Simulation summary

1. a-InGaZnO$_4$ at a low density of 5.53 g/cm³, O atom (bonded to 1 In, 1 Ga and 1 Zn; 3.36 Å from the defect) at an O vacancy (charge +2; the missing O was bonded to 3 In; nearest metals In at 2.3 Å, In at 2.4 Å, In at 3.0 Å, Ga at 3.5 Å and In at 3.6 Å): HSE06 on r2SCAN geometries (remark: such values missed their lab check; a learned potential made the glass; includes a lasting rearrangement of the glass) C_Q (e²qQ/h) of ¹⁷O 5.72 MHz